First-principles data

We ran hybrid DFT (HSE06) on a Ge vacancy near the interface of SiO2 on Si0.75Ge0.25(001) strained to Si (2.1 Å into the Si0.75Ge0.25 from interface 1, at a site bonded to 1 Ge + 3 Si, Fermi level at the VBM of Si0.75Ge0.25, against Ge) (remark: one site in one model; the defect moves or rebonds away from this site; includes a wider rearrangement of the stack; its rebonding leaves an atom further out short of a bond; not checked against measurements) and found that its formation energy of the +1 charge state is 2.14 eV and its formation energy of the -1 charge state is 2.40 eV.
When CH2OH adsorbed on Mo(110) precovered with 7.1 CO per nm² (1.12 nm² cell) is calculated with RPBE//rev-vdW-DF2 (remark: the same calculation in rev-vdW-DF2 missed its lab check on clean surfaces), the ΔE_form with CH4, H2O and H2 gases as the energy reference is 1.73 eV and the change in adsorbate binding energy from the clean surface (positive = weakened, negative = strengthened) is 0.40 eV.
We ran DFT (r2SCAN) on C interstitial near the nitrided SiO2–4H-SiC(11-20) interface (0.1 Å into the amorphous SiO2 from interface 2, bonded to 1 H + 1 N + 1 Si at charge +2, bonded to 1 O + 2 Si at charge -2, Fermi level at the VBM of 4H-SiC, against graphite) (remark: one site in one model; includes a wider rearrangement of the stack; its rebonding leaves an atom further out short of a bond; not converged with the cell's size; not checked against measurements) and found that its formation energy of the -2 charge state is 9.53 eV.
We ran rev-vdW-DF2 on CH2CH2NH2 on Co/Si-terminated CoSi2(110) (remark: this method missed its lab check) and found that its ΔE_form with CH4, NH3 and H2 gases as the energy reference is 0.57 eV.
We ran DFT (r2SCAN) on interstitial Zn near the interface of a-SiO2 on a-InGaZnO4 (interface model 2) (3.9 Å into the amorphous SiO2 from interface 2, bonded to 3 O at charge +2, unbonded at charge 0, Fermi level at the VBM of amorphous InGaZnO4, against hcp Zn) (remark: one site in one model; not converged with the cell's size; its depth differs with its charge; not checked against measurements) and found that its formation energy of the +2 charge state is -4.04 eV.
When SiH3 adsorbed on a silicon-terminated TaSi2(10-12) slab precovered with 6.5 iodine atoms per nm² (surface cell area 1.53 nm²) is calculated with rev-vdW-DF2 (remark: this method missed its lab check on clean surfaces; the surface itself rearranges; the layer rearranges into a higher form than its reference, and a lower one may exist; an adsorbed state may be short-lived; the search may have missed a lower arrangement of the layer), the formation energy relative to SiH4(g) and H2(g) is 0.53 eV and the change in adsorbate binding energy from the clean surface (positive = weakened, negative = strengthened) is 1.42 eV.
When cyclo[CCCHCHCHCH] adsorbed on Si/Ti-terminated C54-TiSi2(131) (axes a < b < c) is calculated with r2SCAN+rVV10//rev-vdW-DF2 (remark: the same calculation in rev-vdW-DF2 missed its lab check), the formation energy relative to CH4(g) and H2(g) is 6.59 eV.
When SiHI2 adsorbed on Ni/Si-terminated NiSi(111) precovered with 1.3 iPr-amd per nm² (1.54 nm² cell, iPr-amd: N,N'-diisopropylacetamidinate) is calculated with rev-vdW-DF2 (remark: this method missed its lab check on clean surfaces), the ΔE_form with HI, SiH4 and H2 gases as the energy reference is -2.56 eV.
We ran hybrid DFT (HSE06) on interstitial O near the a-Al2O3/a-InGaZnO4 interface (6.0 Å into the amorphous InGaZnO4 from interface 2, bonded to 2 O at charge +2, bonded to 1 Ga + 3 In + 1 Zn at charge -2, Fermi level at the VBM of amorphous InGaZnO4, against O2 molecules) (remark: one site in one model; includes a wider rearrangement of the stack; not converged with the cell's size; not checked against measurements) and found that its formation energy of the +2 charge state is -1.29 eV and its formation energy of the -2 charge state is 4.65 eV.
When interstitial O near the a-HfO2/a-In2O3 interface (site 6.8 Å deep on the a-In2O3 side of interface 1, coordination 1 In + 2 O for q = +2, 4 In for q = -2, EF at the a-In2O3 VBM, chemical potential from molecular O2) is calculated with HISS (remark: one site in one model; includes a wider rearrangement of the stack; its depth differs with its charge; not checked against measurements), the formation energy of the -2 charge state is 6.01 eV.
When RuCl2 adsorbed on Ru/Si-terminated CsCl-type RuSi(110) precovered with 14.4 Si per nm² (0.97 nm² cell) is calculated with rev-vdW-DF2 (remark: this method missed its lab check on clean surfaces; the surface itself rearranges; an adsorbed state may be short-lived), the formation energy relative to Ru(s), HCl(g) and H2(g) is -1.91 eV and the change in adsorbate binding energy from the clean surface (positive = weakened, negative = strengthened) is -0.86 eV.
When the O2 interstitial in amorphous Ga-Zn oxide with a cation ratio of Ga:Zn = 2:1 (void-adjacent site where it sits as triplet O2 in charge state 0, neither O bonded to a metal, EF at the CBM, relative to O2 gas) is calculated with DFT (r2SCAN) (remark: a learned potential made the glass; not checked against measurements, and a related check on crystals missed; without dispersion; one site in one model), the energy required to form the defect in charge state 0 is 0.11 eV, the energy required to form the defect in charge state -1 is -0.12 eV and the energy required to form the defect in charge state -2 is -0.65 eV.
When COOH on the cymene-covered Ru(10-15) surface (0.6 cymene nm⁻²) (1.69 nm² cell, cymene: p-cymene) is calculated with rev-vdW-DF2 (remark: this method missed its lab check on clean surfaces; the search may have missed a lower arrangement of the layer), the ΔE_form with H2O, CH4 and H2 gases as the energy reference is 0.72 eV.
When BHOC(CF3)(CHC(CF3)(O))(ads) on Rh(100) is calculated with rev-vdW-DF2 (remark: this method missed its lab check; some starts fell apart, so it may be short-lived), the formation energy with gas-phase BH3, H2O, CH4, HF and H2 molecules as reference is 5.67 eV.
We ran rev-vdW-DF2 on cyclo[CCH2CHCHCHCH2CH2CH] adsorbed on Al/Cu-terminated θ-CuAl2(101) (remark: this method missed its lab check) and found that its formation energy relative to CH4(g) and H2(g) is 7.97 eV.
We ran HISS on Zn on Al's site near the interface of amorphous Al2O3 on amorphous InGa3Zn2O8 (2.0 Å into the amorphous Al2O3 from interface 2, at a site bonded to 4 O, Fermi level at the VBM of amorphous InGa3Zn2O8, against hcp Zn and fcc Al) (remark: one site in one model; not converged with the cell's size; a hybrid's energy for a metal is a doubtful reference; not checked against measurements) and found that its formation energy of the +1 charge state is 3.45 eV.
We ran DFT (r2SCAN) on interstitial H near the a-HfO2/a-SiO2 interface (within amorphous HfO2, 4.0 Å off interface 1, attached to 1 O in charge state q = +2, to 3 Hf in charge state q = -1, electron chemical potential at the VBM of a-HfO2, H2 molecules as reference) (remark: one site in one model; not converged with the cell's size; not checked against measurements) and found that its formation energy of the +2 charge state is -1.80 eV.
We ran hybrid DFT (HSE06) on an O vacancy in the near-interface region of SiO2 on strained Si0.5Ge0.5(001) (matched to Si) (a-SiO2, distance to interface 1: 5.6 Å, site coordination: 2 Si, EF = E_VBM(Si0.5Ge0.5), reference: O2 molecule) (remark: one site in one model; not checked against measurements) and found that its formation energy of the 0 charge state is 5.84 eV.
We ran HISS on N_i in the interfacial region of Si4O5N2 on Si(001) (1.5 Å within the Si at interface 2, 3 Si bonding partners in the +1 state and 2 Si in the -1 state, EF = VBM(Si), N2 molecule as reference) (remark: one site in one model; includes a wider rearrangement of the stack; the defect moves or rebonds away from this site; not checked against measurements) and found that its formation energy of the +1 charge state is -0.89 eV.
We ran optB88-vdW//rev-vdW-DF2 on Hf(NH2)Cp2Cl adsorbed on Hf/N-terminated HfN(100) (remark: the same calculation in rev-vdW-DF2 missed its lab check) and found that its E_f [Hf(s)/CH4(g)/HCl(g)/NH3(g)/H2(g) references] is 4.28 eV.
We ran hybrid DFT (HSE06) on an O vacancy near the interface of a ZrO2 and SiO2 bilayer on Si(001), ZrO2 outermost (4.7 Å into the amorphous ZrO2 from interface 3, the second interface of SiO2 with ZrO2, at a site bonded to 3 Zr, Fermi level at the VBM of Si, against O2 molecules) (remark: one site in one model; not converged with the cell's size; not checked against measurements) and found that its formation energy of the -1 charge state is 7.62 eV.
When atomic H adsorbed on Si-terminated NiSi2(111) precovered with 5.2 Cl per nm² (1.15 nm² cell) is calculated with rev-vdW-DF2 (remark: this method missed its lab check on clean surfaces), the formation energy referenced to gas-phase H2 is -0.19 eV and the change in adsorbate binding energy from the clean surface (positive = weakened, negative = strengthened) is 0.10 eV.
We ran hybrid DFT (HSE06) on interstitial H near the a-Y2O3/a-SiO2 interface (within amorphous Y2O3, 3.8 Å off interface 1, attached to 1 O in charge state q = +2, to 3 Y in charge state q = -1, electron chemical potential at the VBM of a-Y2O3, H2 molecules as reference) (remark: one site in one model; not checked against measurements) and found that its formation energy of the +1 charge state is -3.38 eV.
We ran DFT (r2SCAN) on interstitial H near the interface of HfO2 on GaN(0001) (3.9 Å into the amorphous HfO2 from interface 1, the Ga face, (0001), of GaN against HfO2, bonded to 1 O at charge +1, bonded to 3 Hf at charge -1, Fermi level at the VBM of GaN, against H2 molecules) (remark: one site in one model; includes a wider rearrangement of the stack; not checked against measurements) and found that its formation energy of the +1 charge state is -3.85 eV.